Simulation summary

| formula | symmetry | case | theory | remark | result |
|---|---|---|---|---|---|
| monoclinic P21/c ZrO2 with 6.25% cation-site Ga doping and 1.56% of O sites vacant for charge compensation | - | film constrained in plane to the (001) net of the polar phase, biaxially strained by -3%, own lowest-energy orientation, alloy modeled by one Zr30Ga2O63 SQS | r2SCAN | not checked against measurements | total energy difference with respect to the Pca2_1 ferroelectric film -40.4 meV per formula unit |
| uncovered (110) surface of GeO2 with the rutile structure | - | ordered monolayer of the sulfonic acid C10H5F17O3S (R-SO3H → RSO3* + H*, R = 1H,1H,2H,2H-perfluorodecyl, H* on a surface anion), packing density 2.24 molecules/nm², 2 per supercell | r2SCAN+rVV10 on rev-vdW-DF2 geometries | this kind of calculation missed its lab check; sensitive to the slab's thickness; such changes were mostly too negative | work function change upon coating (vacuum level shift, no band bending) -0.91 eV |
| amorphous In-Ga-Zn oxide (In:Ga:Zn = 5:1:3) | - | O atom (bonded to 2 In and 1 Zn; 3.67 Å from the defect) at interstitial H (charge +1; as a hydroxyl; nearest metals Ga at 2.5 Å, In at 2.6 Å, In at 2.6 Å, In at 2.9 Å and In at 3.1 Å) | r2SCAN | not checked against measurements; a learned potential made the glass; without the cell's charged background, about 0.2 eV higher per unit of positive charge; with the core hole its sign may differ | O 1s XPS binding energy shift (initial-state approximation) referenced to the mean of all O sites in the defect-free film -0.71 eV; defect-induced initial-state shift in the O 1s binding energy of the same atom 0.36 eV |
| amorphous SiO2 with 4.1 OH per nm² | - | reaction O-H* + O-Fe(iPr-amd)* → (O)2Fe* + HiPr-amd (later ligand exchange; following O-H* + Fe(iPr-amd)2 → O-Fe(iPr-amd)* + HiPr-amd; the grafted Fe is bonded to one O of the surface; iPr-amd = N,N'-diisopropylacetamidinato), 1.45 nm² cell | RPBE//r2SCAN+rVV10 | not checked against measurements; may be largely strain; one patch of a glass that a learned potential made | reaction energy to the separated products 0.31 eV; reaction energy with products still adsorbed -0.34 eV; E_des (product) 0.65 eV |
| amorphous InZnO_x (In/Zn = 2/1) | - | In atom (neighbours O at 2.03, 2.07, 2.15, 2.22 and 2.37 Å; nearest metal In at 3.24 Å; 2.33 Å from the defect) at an O vacancy (charge +2; the missing O was bonded to 3 In; nearest metals In at 2.3 Å, In at 2.7 Å, In at 2.8 Å, Zn at 2.9 Å and Zn at 3.0 Å) | LAK on r2SCAN geometries | such values missed their lab check, which had only other elements; a learned potential made the glass; includes a lasting rearrangement of the glass | ¹¹⁵In quadrupolar coupling constant C_Q -359 MHz; EFG asymmetry parameter η 0.15 |
| aminated monoclinic HfO2(001), with 3.8 bridging NH2 and 3.8 bridging OH per nm², after adding 3.8 HF per nm² | - | one impact of a neutral 50 eV Ar atom, normal incidence aimed 0.12 Å from F and 1.94 Å from Hf, these being 0.3 Å above and 0.8 Å below the top respectively, slab at 0 K | r2SCAN molecular dynamics | one trajectory, not a mean | maximum depth d_max of Ar below the topmost host atom (negative above it) -0.12 Å; smallest projectile–F internuclear distance during the collision 1.32 Å; smallest projectile–H internuclear distance during the collision 2.18 Å; smallest projectile–Hf internuclear distance during the collision 2.13 Å; smallest projectile–N internuclear distance during the collision 3.07 Å; smallest projectile–O internuclear distance during the collision 2.38 Å |
| wurtzite AlN | P63mc | W on Al's site, charge +1, spin 1, about C3v symmetry, nucleus: N with 3 Al at 1.91 Å and 1 W at 2.09 Å, 2.09 Å from the atom with the most spin | DD-PBE0 on HSE06 geometries | - | a_iso(¹⁴N) -2.59 MHz; ¹⁴N anisotropic hyperfine constant b (A∥ = a + 2b) -1.24 MHz; e²Qq/h (¹⁴N) 0.90 MHz; local spin population from Voronoi analysis 0.093 electrons |
| short-circuited W(110)/ZrO2(001)/W(110) capacitor with a polar Pca2_1 film | - | 8 cation planes thick, bcc W strained to fit the film, abrupt single-domain model, polarization counted from cubic fluorite, with 1 O added for each outermost cation at its top interface, polarized away from the top interface | r2SCAN+rVV10 | not checked against measurements | film-center-to-bulk ratio of out-of-plane polarization 99 % |
| interstitial W in a-SiN:H with 20 at.% H | - | total charge +4, EF halfway between the band edges, sample mean over cells with the metal at each cell's lowest-energy site | HSE06 on r2SCAN geometries | not checked against measurements; the glass is a bond-switching model; the guest binds to a flaw of the glass in some cells | solution energy relative to an isolated W atom 0.40 eV |
| breakdown of Hf(NH2)Br2 already adsorbed on Hf/N-terminated HfN(100) into HfBr2* and NH2* | - | - | r2SCAN+rVV10//rev-vdW-DF2 | this method puts whole depositions too far uphill | reaction energy with each species adsorbed separately 0.55 eV |
| 4H-SiC | P63mc | interstitial N, 4H polytype, charge -1, no free-carrier scattering, 1e20 defects/cm³, 300 K, relaxation-time approximation | r2SCAN + T-matrix and Boltzmann transport | this method missed its lab check on dopants that give free carriers; the defect's scattering is probably a little low | phonon frequency at 50% cumulative lattice thermal conductivity 2.6 THz; phonon mean free path (MFP) at which cumulative κ reaches 50% of the total 1400 nm |
| vapor-phase HCOOH addition to MoO2Br2 producing MoO(HCOO)(OH)Br2 | - | - | ωB97X-D3(BJ) | - | net atomic charge of Mo in the product from Hirshfeld population analysis 0.87 e |
| the reaction CoCl2* → CoCl* + Cl* on Co/Si-terminated CoSi(100) precovered with 5.1 I per nm² | - | 1.17 nm² cell | harmonic transition-state theory on r2SCAN+rVV10//rev-vdW-DF2 | the same calculation in rev-vdW-DF2 missed its lab check on clean surfaces' barriers; the layer rearranges into a higher form than its reference, and a lower one may exist; the search may have missed a lower arrangement of the layer; the slab's lower magnetic state isn't used | log₁₀ of the reaction probability per gas-surface collision at 300 °C, without blocking by the layer -0.1 |
| Si–Si bond cleavage by water in the Si cluster model Si(OH)3-SiF3 in the aqueous phase | - | model with 3 extra explicit waters, reacting associatively in pure water | ωB97M-V/C-PCM//B3LYP-D4 | this method missed its lab check | Gibbs free energy of the product complex relative to the separated reactants at 25 °C -112.3 kJ mol⁻¹ |
| lanthanum solute at the Σ3[1-10](112) symmetrical tilt grain boundary in body-centered cubic molybdenum | - | one segregated atom for every 0.73 nm² of boundary | r2SCAN | only its sign was checked against measurements | Rice-Wang change in cleavage work per impurity atom (negative when embrittling), impurity left in place on cleavage -4.33 eV; change in work of separation per unit area (solute left in its as-cleaved position) -0.95 J/m² |
| N diffusion toward the bulk at the Ru(10-10) surface | - | 10.1 at./nm² of adsorbed N (7 per simulation cell), surface-to-subsurface migration of the weakest-bound atom between its most stable sites, final depth up to 2.15 Å, others as surface spectators | rev-vdW-DF2 | not checked against measurements; metastable, as a structure with two adatoms bonded lies lower; the saddle leads to a state with another adatom moved | overall energy barrier without zero-point correction 0.90 eV; zero-point energy correction to the barrier -0.02 eV; pre-exponential factor at 300 °C 8.1e+12 s⁻¹ |
| Ir(111) with no preadsorbed species | - | band of the symmetric C-H stretch of CH3 bonded to Al (one mode per cell) at the reacting site before the step Cl* + AlMe2* → AlMe2Cl (earlier: AlMe2Cl monomer dissociates at its bond to Cl), cell area 1.0 nm² | PBEsol | not checked against measurements | out-of-plane IR intensity per cell 1.8 km/mol |
| tetragonal MgZnSe2 | P-4m2 | vanadium replacing Zn, atomically ordered alloy, each species in equilibrium with its pure elemental phase | r2SCAN+rVV10 with HSE06 band edges | not checked against measurements | formation energy ΔEf with the Fermi level at the center of the bandgap 0.50 eV; stable charge state q at midgap EF 1 e |
| amorphous Ga-Zn oxide (Ga:Zn = 1:1) | - | O atom (bonded to 1 Ga and 2 Zn; 1.73 Å from the defect) at interstitial H (charge -1; as a hydroxyl; nearest metals Zn at 2.2 Å, Zn at 2.3 Å, Ga at 2.4 Å, Ga at 2.5 Å and Zn at 2.6 Å) | LAK on r2SCAN geometries | such values missed their lab check; a learned potential made the glass; metals trap two of the electrons; includes a lasting rearrangement of the glass | ¹⁷O quadrupole coupling constant (C_Q) 5.29 MHz |
| GaP | - | P interstitial (P_i), charge 0, Cs symmetry, local vibrational mode: the highest of 3 found about its light atoms, mainly a stretch of P-P | r2SCAN | - | harmonic wavenumber ν̃ 565 cm⁻¹; harmonic vibrational frequency (64-site supercell, single k-point) 556 cm⁻¹ |
| one additional H atom incorporated in an amorphous W2C matrix | - | single-cell value without ZPE, topmost saddle of the optimal percolation path, neighbors W (1.75 Å), W (1.84 Å), W (2.12 Å) | PBEsol on rescaled r2SCAN geometries | not checked against measurements; for H in metallic glasses such barriers are mostly above the measured ones; a learned potential made the glass | per-atom activation energy of the permeation coefficient with H2 gas as the reference state 0.64 eV; diffusion barrier 0.85 eV |
| gas-phase reaction InH2Cl + H2 → InH3 + HCl | - | - | ωB97X-D3(BJ) | - | d(In-Cl) for the reacting bond of reactant 1 2.33 Å; Mayer bond index for the In-Cl bond that reacts in the first reactant 0.96; q(In) (Hirshfeld, reactant 1) 0.55 e; reacting H–H bond distance in reactant 2 0.76 Å; Mayer bond order of the reactive hydrogen–hydrogen bond in reactant 2 1.00 |
| CF2 on hydroxylated α-Al2O3(1-102) (4.1 terminal OH, 4.1 bridging OH per nm²) | - | non-dissociative adsorption, θ = 0.82 nm⁻² | RPBE-D3//r2SCAN+rVV10 | not checked against measurements; at best metastable, as a reacted form is lower in r2SCAN+rVV10 | adsorption energy E_ads (negative = exothermic) -1.36 eV |
| zircon-type HfSiO4 | - | B replacing Si paired with Si on the Hf site (BSi–SiHf), most stable geometry for each charge state | DD-r2SCAN | not checked against measurements | double acceptor level (1−/2−) above Ev 6.72 eV; dε(-1/-2)/dP, referenced to the VBM 73 meV/GPa; pressure coefficient of the energy separation from the (-1/-2) level up to the CBM -48 meV/GPa |
| polar orthorhombic (Pca21) Hf0.5Zr0.5O2 with Ti on 12.5% of the cation sites | - | (001) film at -2% biaxial strain, one quasi-random Hf14Zr14Ti4O64 cell, single domain, axis 1 the long one and 3 along the polarization as counted from fluorite | PBEsol | not checked against measurements | piezoelectric coefficient e33 -0.78 C/m²; piezoelectric coefficient e31 -1.32 C/m²; piezoelectric coefficient e32 -1.91 C/m²; piezoelectric coefficient e15 -0.17 C/m²; piezoelectric coefficient e24 0.99 C/m² |
| HF attack on an AlF2(H2O)-OAl(OH)2(H2O) cluster representing Al2O3 with Al–O bond rupture in aqueous medium | - | 3 extra explicit H2O, [etchant] = 1 M, incoming ligand coordinates to the metal first | ωB97M-V/C-PCM//B3LYP-D4 | this method missed its lab check; includes the metal's uptake of water; the metal may hold too few waters; forms with a further bridge, which can be much lower, were left out | G_rel of the reactant complex (RC) at 25 °C, with the infinitely separated reactants set to zero -44.2 kJ mol⁻¹; activation free energy from the separated reactants to the first transition state (Al–F bond formation) at 25 °C -16.4 kJ mol⁻¹; ΔG(INT) relative to isolated reactants (bond unbroken, new metal-bound group other than H₂O, T = 25 °C) -66.8 kJ mol⁻¹; ΔG of TS2 vs. separated reactants (Al–O cleavage, 25 °C) -32.9 kJ mol⁻¹; Gibbs free energy of the product complex relative to the separated reactants at 25 °C -50.9 kJ mol⁻¹ |
| InGaZnO4 (amorphous) | - | Zn atom (neighbours O at 1.96, 2.03, 2.05 and 2.25 Å; H at 1.77 Å; nearest metal In at 2.95 Å; 1.77 Å from the defect) at an O vacancy holding one H (charge -1; as H on metal; the missing O was bonded to 2 In, 1 Ga and 1 Zn; nearest metals In at 1.8 Å, Zn at 1.9 Å, Ga at 2.3 Å, In at 2.6 Å and Zn at 3.0 Å) | LAK on r2SCAN geometries | such values missed their lab check; a learned potential made the glass; it may ionize in a larger cell; metals trap two of the electrons, and in HSE06 such forms are almost never as stable as charge +1 | ⁶⁷Zn NMR quadrupolar coupling parameter C_Q -11.7 MHz; EFG asymmetry parameter η 0.59 |
| TS of the Co(PF3)4 + HCl abstraction channel in the gas-phase reaction of Cl atoms with CoH(PF3)4 | - | doublet pathway | ωB97X-V | - | magnitude of ν_imag 881 cm⁻¹; d(Co–Cl) of the additional bond between the reactants 2.61 Å; Mayer bond index of the additional Co–Cl bond joining the two reactants 0.41; net charge of the first reactant fragment from Hirshfeld population analysis 0.21 e; net spin population on the first reactant fragment 0.90 |
| cubic Cu | Fm-3m | substitutional Ru-Ti pair (both on Cu sites), 108-site supercell, pair separation 2.34 Å, lattice-site separation 2.53 Å, 4 common host neighbors | RPBE on rescaled r2SCAN geometries | the same calculation in r2SCAN missed its lab check on indium's pairs in Cu and Ag; the interaction reaches far, so further shells and periodic images may matter | binding energy (positive for attraction) 0.806 eV |
| amorphous InGaO_x (In/Ga = 3/1) | - | O atom (bonded to 4 In; 2.84 Å from the defect) at interstitial H (charge -1; as a hydroxyl; nearest metals Ga at 2.4 Å, In at 2.6 Å, In at 2.7 Å, In at 2.8 Å and In at 2.9 Å) | LAK on r2SCAN geometries | such values missed their lab check; a learned potential made the glass; metals trap two of the electrons, and in HSE06 such forms are almost never as stable as charge +1; includes a lasting rearrangement of the glass | ¹⁷O quadrupole coupling constant (C_Q) 3.27 MHz |
| a 6-atom Co cluster on TiN(111), with a full layer of O in the places of the next N, and H on one O in three | - | lowest flat-lying form | r2SCAN+rVV10 | an idealized termination; the flat form isn't level | smallest Co-Co separation within the cluster 2.23 Å; shortest distance to a surface O atom 1.90 Å; Σq_Bader over the cluster atoms 1.08 e; net spin magnetization of the cluster by Hirshfeld partitioning 13.0 μ_B; adhesion energy relative to the free cluster frozen in its supported geometry (positive = bound) 4.47 eV |
| zinc-blende ZnS(110) surface with one H2S for every top-layer Zn, a third of them dissociated into SH and H | - | surface S atom (bonded to H and Zn; accepting an H bond from N, donating an H bond to S; 0.3 Å above the adsorbate-free surface's top heavy atom) beside reacted HNMe2 (turned into C2H8N (with H from the slab, with no bond to the surface)), surface coverage 0.82 nm⁻² | r2SCAN on r2SCAN+rVV10 geometries | the surface is metastable, as it has a lower form; other products may be lower | Q_Bader of S (ground state) -0.56 e; Bader charge of S with the core hole (hole charge included) -0.34 e |